{"formula": "hexagonal ScNb4Te8", "sg": "P63/mmc", "xc": "r²SCAN+rVV10", "mean Bader charge (Sc) [e]": 1.62, "mean Bader charge (Nb) [e]": 1.13, "mean Bader charge (Te) [e]": -0.77}
{"formula": "orthorhombic Gd2YPt2CuIn3", "sg": "Amm2", "xc": "DFT (r2SCAN)", "mean Bader charge (Gd) [e]": 1.56, "mean Bader charge (Y) [e]": 1.72, "mean Bader charge (Pt) [e]": -1.79, "mean Bader charge (Cu) [e]": -0.73, "mean Bader charge (In) [e]": -0.18}